First-principles data

[optB88-vdW] CdHg6Te7 (space group Cm), Bi substituting for Te (site 2 of 7), 1 in 21 (remark: doubtful: it includes the strain energy of another functional's geometry): substitution energy E_sub = 1.37 eV
[MS0] orthorhombic perovskite SrZrO3 (space group #62): electron effective mass m* = 0.69 m₀
[PBEsol] NbIr3 (space group #194): heat of formation = -0.63 eV/atom
[MACE-MPA-0 (machine-learned potential)] Sn6Ge9Si (space group #8), neutral vacant Sn site (Va_Sn) (site 1 of 6), 32-atom supercell, elemental reference states (remark: doubtful: a label or description may not fit the structure that was computed): E_form = 0.82 eV
[HSE06] Sc3MnAl3Si2 (space group #157), Sb atom occupying a Si lattice site (Sb_Si), sublattice concentration 1/6 (remark: not the ground state; doubtful): net spin magnetisation per cell = 7.964 μB
[r2SCAN+D3(BJ)-ATM+SOC] LaSc2Al2 (space group #127), (100) surface plane, 4.3 Å slab (remark: doubtful: it includes the strain energy of another functional's geometry): surface energy = 1.50 J m-2
[r2SCAN] Y8CSe3S4 (space group R-3m), neutral Se vacancy, 32-atom cell, from the pure elements: E_form = 4.23 eV
[PBEsol] NbS (space group #156), Ag atom occupying a Nb lattice site (Ag_Nb), sublattice concentration 1/18: substitution energy E_sub = 2.24 eV
[PBEsol] HfTiSi4 (space group #51), (110) surface plane, 7.6 Å slab: electron work function = 4.24 eV
[r2SCAN] Mn2PtNi9 (space group #164): magnetic moment per atom = 1.16 μ_B/atom
[r2SCAN] La2YIn3Te6 (space group #12): hole eff. mass (directional harmonic avg.) = 0.210 m₀
[r2SCAN+rVV10] PtTa2Te5Se (space group #8): heat of formation = -0.44 eV/atom
[MACE-MPA-0 (machine-learned potential)] In3Ga5Se4S4 (space group #1), P atom occupying a S lattice site (P_S) (site 2 of 4), sublattice concentration 1/8 (remark: doubtful: it includes the strain energy of another functional's geometry): substitution energy E_sub = 1.30 eV
[PBEsol] Cu3AsS4 (space group #121), Mn atom occupying a Cu lattice site (Mn_Cu) (site 1 of 2), sublattice concentration 1/12: near-Fermi-level density of states (DOS, window half-width ≈ 0.4 eV) = 0.337 states/eV per atom, spin polarization near E_F = 10.74 %, net spin magnetisation per cell = 2.174 μB, highest spin magnetic moment among all atomic sites = 2.170 μB
[WC] Ti2Pt2GaSb (space group #122), (110) surface plane, 10.7 Å slab: electron work function = 3.89 eV
[PBEsol] TiPd3 (space group #139), (100) surface plane, 3.9 Å slab: surface energy = 2.10 J m-2
[OFR2] Pt3Ni4 (space group #71): magnetic moment per atom = 0.58 μ_B/atom
[optB86b-vdW] Hf3Ir2Au3 (space group P-62m), neutral Ir vacancy, 24-atom cell, from the pure elements (remark: doubtful: it includes the strain energy of another functional's geometry): E_form = 2.09 eV
[rev-vdW-DF2] MnGe2Cl6 (space group #12), neutral vacant Cl site (Va_Cl) (1-fold site), 27-atom simulation cell: average outward breathing displacement of the defect's nearest neighbours = 0.416 angstrom, largest displacement magnitude among host-lattice atoms = 0.425 angstrom
[r2SCAN] Si5C7 (space group #25), P atom occupying a Si lattice site (P_Si) (site 4 of 5), sublattice concentration 1/20: a-axis lattice constant = 2.924 angstrom, lattice parameter b = 2.991 angstrom, lattice parameter c = 13.36 angstrom, mean distance between the dopant and its 4 nearest neighbours = 1.797 angstrom, relative change in volume per atom = -0.644 %
[SevenNet-l3i5 (machine-learned potential)] Zr4CoRu3Si4 (space group #2) (remark: doubtful: it relaxed to a cell whose proportions differ from the given one's by over 8%): heat of formation = -0.84 eV/atom
[HSE06] Cd3SSeTe (space group P63mc), P substituting for S, 1 in 6: substitution energy E_sub = 2.37 eV
[HSEsol] Ca2CuO2Cl2 (space group I4/mmm), (100) surface, 9.6 Å film (remark: doubtful: it includes the strain energy of another functional's geometry): surface energy = 0.96 J m-2
[BEEF-vdW] InGa5Te4S2 (space group #8), two-dimensional (2D) nanosheet, 3 monolayers: hole eff. mass (directional harmonic avg.) = 2.530 m₀